B at a subsurface interstitial site of Al-terminated NiAl(100), B: 1.5 at./nm², strongest-binding site ≤ 2.15 Å deep / BEEF-vdW on rescaled rev-vdW-DF2 geometries (remark: the same calculation in rev-vdW-DF2 missed its lab check on pure metals; a host atom moved far off its site; metastable, as a structure with a displaced host atom lies lower) / E − E(B on surface): 1.92 eV